r²SCAN+rVV10 run on BiTlTe2 (10-17) surface in R-3m finished: γ_surf = 0.36 J/m^2
the RPA on formation and cohesion (on r²SCAN's orbitals) run on L12 SnPt3 finished: E_coh (RPA) = 5.47 eV atom⁻¹